DFT results

Compound & Symmetry & Case & Functional & Remark & IP [eV] & experimental value \\
\hline
InAlGaSe2S & - & 2D form & r2SCAN+rVV10 & doubtful & 6.09 & - \\
h-tungstic oxide & P6/mmm, no. 191 & (11-20) slab, film thickness 8.7 Å & AM05 & - & 6.73 & - \\
stishovite (silicon dioxide) & P42/mnm, no. 136 & (100) slab, film thickness 12.7 Å & PBE & - & 8.52 & SiO2 (amorphous): ionisation energy 9.4 eV \\
ZrSSe & P3m1 & sheet, 3 layers & vdW-DF-C09 & doubtful & 5.52 & - \\